cubic ReO3, at 20 GPa / DFT-PBEsol / unit cell dimension a 3.684 Å / ρ_calc 7.778 g cm⁻³ / mean nearest-neighbor separation 1.842 Å / shortest Re–X distance (X in the first shell) 1.842 Å / longest center-to-vertex distance in the Re coordination polyhedron 1.842 Å / relative volume variation -6.443 %; vs measured: ReO3 (Pm-3m) at ambient pressure: density = 7.43 g/cm³; ReO3 (simple cubic, Pm-3m) at ambient pressure: a = 3.734 Å